- p-OSG (SiCOH) with 2 CH3 per 3 Si (cell composition Si₂₇C₁₈O₄₅H₅₄), reaction Si-O + H2O → Si-OH + H-O of one molecule with one Si-O bond, at one 1.63 Å bond picked as typical, with the attacked Si bonded to 3 O and 1 C, and the leaving O to 2 Si at an angle of 134° to the bond: r2SCAN+rVV10 (remark: not checked against measurements; the glass is a bond-switching model) energy of the molecule beside the bond before it reacts (relative to the free gas and the empty glass) -0.40 eV